Relaxed structures from a DFT study of interstitial Ag at the perfect screw dislocation in Ge (Fd-3m)

They can include metastable forms and reference structures, such as a clean host or a free molecule. Learned potentials proposed many of the starting structures, and made any amorphous part.

The defect in the dipole's cell (AgGe576, charge +1), relaxed in r2SCAN:
577
Lattice="21.2816 -19.7002 2.0054 20.7081 19.7002 -2.014 0 0 16.0607" pbc="T T T"
Ge 30.176 10.258 -1.013
Ge 27.842 9.489 -0.787
Ge 13.882 9.358 -0.694
Ge 25.507 6.25 -0.612
Ge 13.873 6.899 -0.648
Ge 16.197 10.206 -0.567
Ge 23.178 10.291 -0.579
Ge 25.49 13.592 -0.611
Ge 18.556 6.143 -0.494
Ge 20.868 6.991 -0.497
Ge 20.86 9.45 -0.525
Ge 16.195 12.667 -0.519
Ge 23.17 12.751 -0.515
Ge 18.508 13.512 -0.458
Ge 18.582 3.685 -0.365
Ge 18.489 15.97 -0.321
Ge 20.791 16.826 -0.309
Ge 20.718 19.281 -0.052
Ge 40.808 0.41 0.011
Ge 5.839 0.471 0.084
Ge 30.018 0.556 0.207
Ge 14.112 -2.94 0.357
Ge 5.717 2.919 0.372
Ge 36.074 3.63 0.396
Ge 27.712 -2.647 0.453
Ge 33.756 2.77 0.515
Ge 8.05 3.665 0.63
Ge 11.827 -6.294 0.739
Ge 11.835 -3.876 0.659
Ge 8.052 6.143 0.738
Ge 31.359 6.983 0.864
Ge 31.364 9.442 0.943
Ge 30.448 -9.391 1.034
Ge 30.447 -6.889 1.042
Ge 10.381 9.387 1.044
Ge 9.474 -6.982 1.078
Ge 10.373 6.927 1.101
Ge 29.007 6.295 1.19
Ge 32.788 -6.168 1.311
Ge 28.994 3.879 1.254
Ge 12.709 10.184 1.271
Ge 26.679 10.295 1.275
Ge 26.676 12.762 1.344
Ge 32.714 -3.697 1.45
Ge 7.065 -2.774 1.436
Ge 12.754 2.794 1.404
Ge 15.054 6.104 1.406
Ge 24.353 7.027 1.431
Ge 24.35 9.484 1.414
Ge 26.663 3.072 1.484
Ge 15.071 3.643 1.543
Ge 22.038 6.185 1.518
Ge 17.372 6.946 1.49
Ge 17.367 9.405 1.455
Ge 19.683 10.249 1.486
Ge 19.673 12.707 1.541
Ge 15.031 13.487 1.483
Ge 21.985 13.55 1.52
Ge 4.751 -3.64 1.563
Ge 22.056 3.727 1.635
Ge 35.065 -2.923 1.662
Ge 10.752 -0.568 1.668
Ge 26.519 0.66 1.708
Ge 19.753 2.867 1.677
Ge 21.952 16.007 1.669
Ge 34.967 -0.472 1.908
Ge 24.32 -0.346 1.887
Ge 19.822 0.413 1.942
Ge 17.526 -0.45 2.015
Ge 2.292 0.439 1.988
Ge 12.969 0.366 1.955
Ge 37.295 0.382 2.001
Ge 6.974 -0.34 2.114
Ge 22.098 -3.695 2.214
Ge 24.346 -2.81 2.164
Ge 20.041 -16.835 2.274
Ge 22.348 -15.981 2.295
Ge 17.582 -2.906 2.251
Ge 22.325 -13.521 2.429
Ge 19.942 -7.003 2.423
Ge 22.249 -6.147 2.426
Ge 15.279 -3.755 2.37
Ge 37.255 2.832 2.355
Ge 4.545 3.735 2.385
Ge 17.658 -12.763 2.47
Ge 24.64 -12.68 2.509
Ge 17.645 -10.303 2.521
Ge 24.643 -10.217 2.541
Ge 19.962 -9.461 2.475
Ge 15.299 -6.21 2.513
Ge 15.337 -13.602 2.562
Ge 26.989 -6.912 2.642
Ge 10.623 -2.893 2.607
Ge 32.559 3.651 2.647
Ge 12.989 -9.492 2.729
Ge 26.966 -9.378 2.692
Ge 12.988 -7.043 2.735
Ge 30.117 0.587 2.842
Ge 9.202 3.005 2.766
Ge 32.552 6.118 2.791
Ge 27.827 -2.617 2.993
Ge 9.103 0.596 3.047
Ge 30.179 10.27 3.01
Ge 29.337 -6.189 3.13
Ge 8.3 -6.128 3.158
Ge 30.214 2.995 3.163
Ge 11.557 6.102 3.188
Ge 34.004 -7.061 3.301
Ge 8.314 -3.654 3.28
Ge 11.556 3.634 3.317
Ge 27.851 7.028 3.264
Ge 13.876 9.389 3.328
Ge 27.848 9.488 3.261
Ge 25.521 6.234 3.443
Ge 13.879 6.925 3.376
Ge 23.171 10.286 3.439
Ge 25.484 13.58 3.393
Ge 27.879 -0.203 3.535
Ge 25.527 3.78 3.54
Ge 18.544 6.137 3.52
Ge 20.859 6.986 3.519
Ge 20.854 9.444 3.49
Ge 16.197 10.216 3.451
Ge 16.195 12.675 3.499
Ge 23.165 12.745 3.499
Ge 36.312 -3.753 3.623
Ge 31.798 -2.926 3.632
Ge 3.546 -2.836 3.632
Ge 16.259 2.82 3.608
Ge 18.569 3.678 3.648
Ge 18.506 13.522 3.561
Ge 38.612 -2.902 3.706
Ge 23.225 2.922 3.663
Ge 18.48 15.982 3.703
Ge 20.782 16.832 3.715
Ge 38.538 -0.445 3.947
Ge 23.262 0.468 3.909
Ge 3.378 -0.393 3.985
Ge 20.986 -0.409 3.977
Ge 16.3 0.374 3.971
Ge 33.952 0.382 4.043
Ge 40.839 0.408 3.994
Ge 20.696 19.286 3.992
Ge 29.599 -3.881 4.059
Ge 25.735 -3.611 4.077
Ge 13.983 -0.49 4.09
Ge 5.636 0.457 4.065
Ge 21.038 -2.865 4.234
Ge 23.522 -16.808 4.273
Ge 18.863 -16.022 4.316
Ge 18.741 -3.729 4.284
Ge 21.155 -12.714 4.446
Ge 18.784 -6.186 4.425
Ge 14.107 -2.937 4.375
Ge 31.734 -0.558 4.355
Ge 5.713 2.919 4.389
Ge 36.074 3.655 4.428
Ge 18.837 -13.561 4.456
Ge 25.809 -13.509 4.518
Ge 21.147 -10.251 4.483
Ge 16.481 -9.486 4.545
Ge 23.468 -9.404 4.525
Ge 16.472 -7.027 4.509
Ge 23.457 -6.936 4.463
Ge 14.172 -12.781 4.618
Ge 25.779 -6.072 4.552
Ge 11.776 -3.688 4.637
Ge 33.755 2.812 4.57
Ge 28.131 -12.703 4.701
Ge 14.167 -10.327 4.686
Ge 28.146 -10.249 4.722
Ge 11.781 -6.166 4.742
Ge 7.992 3.852 4.69
Ge 8.008 6.27 4.775
Ge 31.366 6.953 4.869
Ge 31.36 9.42 4.952
Ge 30.511 -9.596 5.052
Ge 30.551 -7.184 5.059
Ge 9.467 -6.964 5.106
Ge 10.374 6.91 5.145
Ge 10.405 9.352 5.114
Ge 29.051 6.152 5.215
Ge 32.87 -6.329 5.321
Ge 29.078 3.667 5.299
Ge 12.72 10.179 5.331
Ge 26.66 10.319 5.289
Ge 7.072 -2.817 5.418
Ge 15.051 6.089 5.422
Ge 24.342 9.485 5.433
Ge 26.657 12.774 5.364
Ge 33.054 -3.906 5.468
Ge 12.761 2.758 5.453
Ge 26.747 2.922 5.515
Ge 22.029 6.185 5.534
Ge 17.369 6.941 5.508
Ge 24.342 7.028 5.453
Ge 17.366 9.403 5.471
Ge 19.682 10.25 5.501
Ge 15.045 13.478 5.519
Ge 21.992 13.557 5.535
Ge 4.754 -3.66 5.564
Ge 15.076 3.623 5.563
Ge 19.677 12.71 5.556
Ge 35.263 -2.931 5.689
Ge 26.828 0.435 5.748
Ge 9.068 0.546 5.688
Ge 19.744 2.87 5.688
Ge 22.049 3.727 5.652
Ge 21.96 16.016 5.684
Ag 27.726 -2.271 5.764
Ge 35.198 -0.464 5.948
Ge 24.491 -0.368 5.912
Ge 19.806 0.414 5.93
Ge 17.526 -0.452 5.979
Ge 6.853 -0.389 5.979
Ge 37.453 0.391 6.02
Ge 12.847 0.323 6.119
Ge 2.288 0.438 6.056
Ge 22.299 -3.693 6.229
Ge 24.655 -2.818 6.197
Ge 20.049 -16.838 6.282
Ge 22.355 -15.991 6.303
Ge 17.575 -2.906 6.263
Ge 22.33 -13.532 6.44
Ge 19.96 -6.989 6.441
Ge 22.281 -6.147 6.445
Ge 15.273 -3.759 6.391
Ge 37.287 2.832 6.362
Ge 4.542 3.739 6.398
Ge 17.665 -12.749 6.489
Ge 24.645 -12.692 6.52
Ge 17.657 -10.289 6.537
Ge 24.636 -10.233 6.549
Ge 19.976 -9.448 6.492
Ge 15.298 -6.216 6.521
Ge 15.346 -13.586 6.59
Ge 26.968 -6.955 6.627
Ge 9.203 2.867 6.636
Ge 12.982 -9.495 6.713
Ge 26.963 -9.424 6.691
Ge 12.978 -7.035 6.699
Ge 29.574 -3.958 6.714
Ge 32.522 3.64 6.703
Ge 10.62 -3.023 6.769
Ge 32.53 6.116 6.82
Ge 29.348 -6.359 6.986
Ge 31.74 -0.645 6.991
Ge 30.174 10.251 7.017
Ge 10.72 -0.616 7.057
Ge 8.277 -6.125 7.185
Ge 11.541 6.08 7.219
Ge 27.842 7.025 7.224
Ge 27.841 9.478 7.242
Ge 8.271 -3.656 7.329
Ge 31.782 -3.061 7.347
Ge 30.211 2.871 7.345
Ge 11.516 3.615 7.315
Ge 34.018 -7.067 7.375
Ge 25.532 6.18 7.424
Ge 13.875 6.89 7.393
Ge 13.889 9.346 7.351
Ge 25.487 13.594 7.422
Ge 25.548 3.71 7.537
Ge 18.55 6.146 7.538
Ge 20.863 6.994 7.537
Ge 20.856 9.453 7.508
Ge 16.2 10.203 7.474
Ge 23.172 10.298 7.456
Ge 16.203 12.663 7.527
Ge 23.166 12.758 7.52
Ge 3.565 -2.838 7.639
Ge 16.274 2.83 7.633
Ge 18.512 13.514 7.582
Ge 36.359 -3.766 7.691
Ge 23.228 2.896 7.662
Ge 18.577 3.689 7.666
Ge 18.502 15.971 7.739
Ge 20.798 16.831 7.739
Ge 38.636 -2.902 7.765
Ge 27.886 -0.429 7.944
Ge 33.866 0.321 7.905
Ge 23.271 0.439 7.886
Ge 3.518 -0.39 8.008
Ge 20.972 -0.417 7.958
Ge 38.539 -0.447 8.018
Ge 16.436 0.384 7.975
Ge 40.819 0.414 8.039
Ge 20.719 19.286 7.983
Ge 14.181 -0.472 8.069
Ge 5.837 0.472 8.115
Ge 21.103 -2.871 8.211
Ge 23.516 -16.804 8.299
Ge 18.882 -16.012 8.327
Ge 18.78 -3.725 8.268
Ge 25.791 -3.68 8.334
Ge 30.079 0.546 8.305
Ge 18.784 -6.183 8.436
Ge 14.1 -2.936 8.387
Ge 5.714 2.92 8.403
Ge 36.081 3.629 8.43
Ge 18.847 -13.557 8.468
Ge 25.811 -13.503 8.543
Ge 21.161 -12.716 8.456
Ge 21.149 -10.259 8.498
Ge 23.467 -9.421 8.54
Ge 16.467 -7.027 8.523
Ge 23.457 -6.962 8.48
Ge 28.151 -2.894 8.518
Ge 14.155 -12.772 8.638
Ge 16.478 -9.487 8.56
Ge 25.781 -6.136 8.582
Ge 33.766 2.761 8.554
Ge 14.15 -10.304 8.699
Ge 11.826 -3.878 8.689
Ge 8.047 3.667 8.663
Ge 28.124 -12.672 8.769
Ge 28.132 -10.22 8.767
Ge 11.825 -6.297 8.771
Ge 8.048 6.146 8.774
Ge 31.354 6.971 8.896
Ge 31.36 9.432 8.973
Ge 30.488 -9.519 9.064
Ge 30.517 -7.075 9.059
Ge 9.472 -6.988 9.108
Ge 10.375 9.388 9.121
Ge 29 6.274 9.22
Ge 10.367 6.926 9.164
Ge 32.817 -6.207 9.333
Ge 28.994 3.852 9.287
Ge 12.709 10.176 9.314
Ge 26.679 10.29 9.301
Ge 12.752 2.796 9.445
Ge 15.055 6.103 9.444
Ge 24.359 7.009 9.443
Ge 24.353 9.471 9.431
Ge 26.675 12.759 9.371
Ge 32.848 -3.729 9.477
Ge 7.058 -2.773 9.468
Ge 26.717 2.901 9.55
Ge 22.041 6.175 9.54
Ge 17.371 6.946 9.525
Ge 17.368 9.404 9.494
Ge 19.681 10.251 9.521
Ge 15.024 13.481 9.525
Ge 4.745 -3.638 9.595
Ge 15.069 3.643 9.578
Ge 19.672 12.709 9.58
Ge 21.983 13.557 9.555
Ge 35.156 -2.939 9.683
Ge 10.749 -0.569 9.696
Ge 19.754 2.862 9.698
Ge 22.06 3.715 9.657
Ge 21.954 16.012 9.713
Ge 26.618 0.425 9.848
Ge 34.999 -0.488 9.936
Ge 17.527 -0.452 10.035
Ge 24.355 -0.401 9.951
Ge 2.293 0.443 10.021
Ge 12.965 0.368 9.989
Ge 19.825 0.406 9.962
Ge 37.314 0.381 10.031
Ge 6.972 -0.339 10.145
Ge 20.046 -16.832 10.304
Ge 22.351 -15.98 10.325
Ge 22.244 -3.703 10.268
Ge 17.59 -2.91 10.256
Ge 24.557 -2.845 10.271
Ge 15.283 -3.758 10.383
Ge 37.262 2.829 10.387
Ge 4.547 3.743 10.418
Ge 22.324 -13.522 10.459
Ge 17.661 -12.762 10.501
Ge 24.639 -12.684 10.538
Ge 19.969 -9.46 10.504
Ge 19.956 -7.001 10.452
Ge 15.3 -6.213 10.54
Ge 22.271 -6.158 10.457
Ge 15.34 -13.604 10.594
Ge 17.651 -10.302 10.551
Ge 24.636 -10.224 10.57
Ge 10.616 -2.894 10.634
Ge 26.954 -9.385 10.723
Ge 26.96 -6.928 10.658
Ge 32.549 3.642 10.684
Ge 12.987 -9.497 10.758
Ge 12.988 -7.047 10.764
Ge 29.366 -3.698 10.794
Ge 9.202 3.005 10.797
Ge 32.546 6.112 10.824
Ge 29.304 -6.166 10.942
Ge 30.086 0.586 10.949
Ge 30.176 10.267 11.037
Ge 9.102 0.595 11.076
Ge 8.299 -6.13 11.187
Ge 30.195 3.001 11.216
Ge 11.552 6.113 11.24
Ge 33.999 -7.071 11.34
Ge 8.31 -3.656 11.308
Ge 27.845 7.023 11.288
Ge 27.846 9.483 11.287
Ge 11.553 3.639 11.362
Ge 25.521 6.21 11.445
Ge 13.878 6.927 11.414
Ge 13.871 9.392 11.37
Ge 25.487 13.579 11.421
Ge 31.651 -2.921 11.473
Ge 25.527 3.753 11.538
Ge 18.548 6.133 11.547
Ge 20.862 6.983 11.541
Ge 20.859 9.441 11.516
Ge 16.194 10.216 11.489
Ge 23.174 10.285 11.457
Ge 16.185 12.675 11.541
Ge 23.168 12.743 11.523
Ge 16.26 2.816 11.635
Ge 18.497 13.523 11.599
Ge 36.29 -3.761 11.693
Ge 3.548 -2.833 11.67
Ge 23.222 2.906 11.682
Ge 18.569 3.674 11.671
Ge 38.594 -2.907 11.764
Ge 27.94 -0.352 11.823
Ge 18.464 15.982 11.752
Ge 20.771 16.832 11.757
Ge 23.252 0.452 11.938
Ge 3.379 -0.389 12.018
Ge 20.976 -0.416 11.995
Ge 38.537 -0.449 11.986
Ge 16.296 0.369 11.993
Ge 40.838 0.407 12.03
Ge 20.693 19.286 12.029
Ge 13.981 -0.496 12.115
Ge 33.964 0.372 12.06
Ge 5.637 0.462 12.098
Ge 21.026 -2.874 12.218
Ge 23.525 -16.804 12.306
Ge 18.868 -16.023 12.348
Ge 18.732 -3.736 12.28
Ge 31.749 -0.578 12.338
Ge 18.785 -6.191 12.45
Ge 25.727 -3.646 12.369
Ge 14.104 -2.943 12.391
Ge 5.715 2.925 12.422
Ge 18.837 -13.563 12.488
Ge 21.153 -12.719 12.477
Ge 21.142 -10.258 12.517
Ge 16.472 -7.032 12.535
Ge 23.449 -6.955 12.499
Ge 36.07 3.648 12.457
Ge 25.809 -13.5 12.551
Ge 14.168 -12.787 12.649
Ge 16.48 -9.49 12.574
Ge 23.461 -9.417 12.561
Ge 25.768 -6.109 12.607
Ge 28.037 -2.768 12.586
Ge 33.75 2.804 12.597
Ge 28.131 -12.687 12.735
Ge 14.164 -10.331 12.716
Ge 11.773 -3.69 12.659
Ge 7.995 3.858 12.719
Ge 28.13 -10.229 12.756
Ge 11.78 -6.168 12.77
Ge 8.005 6.279 12.802
Ge 31.358 6.957 12.899
Ge 30.464 -6.976 13.048
Ge 31.357 9.422 12.982
Ge 30.455 -9.446 13.059
Ge 9.466 -6.967 13.134
Ge 10.357 9.459 13.13
Ge 29.041 6.162 13.247
Ge 10.352 6.983 13.167
Ge 32.825 -6.305 13.329
Ge 29.034 3.686 13.336
Ge 26.662 10.319 13.316
Ge 7.077 -2.816 13.448
Ge 24.343 9.489 13.446
Ge 12.697 10.21 13.355
Ge 26.66 12.774 13.392
Ge 32.81 -3.888 13.452
Ge 12.768 2.748 13.482
Ge 15.057 6.086 13.452
Ge 17.375 6.936 13.537
Ge 24.339 7.037 13.454
Ge 17.371 9.398 13.5
Ge 19.687 10.245 13.528
Ge 15.012 13.492 13.546
Ge 4.762 -3.661 13.595
Ge 26.685 2.972 13.553
Ge 15.081 3.619 13.594
Ge 22.03 6.186 13.555
Ge 19.679 12.705 13.583
Ge 21.995 13.551 13.561
Ge 35.093 -2.936 13.695
Ge 9.072 0.547 13.716
Ge 19.74 2.868 13.709
Ge 22.042 3.729 13.666
Ge 21.968 16.012 13.71
Ge 26.755 0.536 13.788
Ge 24.454 -0.366 13.946
Ge 19.789 0.413 13.946
Ge 17.514 -0.456 14.001
Ge 35.175 -0.47 13.983
Ge 6.856 -0.388 14.008
Ge 2.288 0.44 14.09
Ge 37.437 0.38 14.053
Ge 24.431 -2.822 14.235
Ge 12.852 0.316 14.15
Ge 20.049 -16.84 14.316
Ge 22.355 -15.991 14.337
Ge 22.155 -3.695 14.259
Ge 17.555 -2.911 14.264
Ge 15.262 -3.764 14.404
Ge 37.278 2.825 14.391
Ge 4.543 3.743 14.431
Ge 22.329 -13.531 14.474
Ge 17.659 -12.754 14.52
Ge 19.966 -9.455 14.523
Ge 19.951 -6.998 14.473
Ge 15.296 -6.22 14.546
Ge 22.264 -6.149 14.476
Ge 15.341 -13.592 14.621
Ge 24.644 -12.689 14.555
Ge 17.649 -10.296 14.568
Ge 24.632 -10.229 14.588
Ge 12.979 -9.495 14.741
Ge 26.957 -9.413 14.735
Ge 12.976 -7.037 14.727
Ge 26.943 -6.946 14.671
Ge 9.205 2.868 14.662
Ge 32.506 3.644 14.725
Ge 10.628 -3.022 14.799
Ge 32.525 6.119 14.847
Ge 29.214 -3.631 14.851
Ge 29.249 -6.108 14.981
Ge 31.712 -0.611 14.974
Ge 10.723 -0.615 15.087
Ge 8.28 -6.124 15.213
Ge 11.539 6.093 15.219
Ge 11.517 3.622 15.328
Ge 27.837 7.041 15.257
Ge 33.976 -7.033 15.399
Ge 8.278 -3.656 15.358
Ge 31.576 -3.007 15.367
Ge 30.187 2.889 15.362
Ge 25.495 3.812 15.54
Ge 36.249 -3.751 15.703
Ge 3.571 -2.84 15.667
Ge 16.279 2.826 15.664
Ge 23.205 2.924 15.686
Ge 38.563 -2.903 15.788
Ge 27.746 -0.263 15.902
Ge 33.835 0.333 15.928
Ge 23.222 0.468 15.896
Ge 3.521 -0.391 16.038
Ge 20.934 -0.407 15.982
Ge 16.441 0.38 16.006
Ge 14.186 -0.478 16.1
Ge 38.523 -0.449 16.052
Ge 20.981 -2.864 16.227
Ge 23.517 -16.802 16.332
Ge 18.7 -3.728 16.295
Ge 25.526 -3.658 16.286
Ge 18.874 -16.018 16.358
Ge 18.841 -13.561 16.499
Ge 21.155 -12.719 16.488
Ge 21.141 -10.261 16.531
Ge 23.445 -6.958 16.52
Ge 18.77 -6.186 16.465
Ge 25.813 -13.497 16.576
Ge 16.471 -9.49 16.591
Ge 23.458 -9.418 16.577
Ge 16.458 -7.032 16.553
Ge 25.76 -6.104 16.621
Ge 14.15 -12.772 16.667
Ge 14.145 -10.305 16.729
Ge 28.129 -12.665 16.8
Ge 28.133 -10.209 16.796
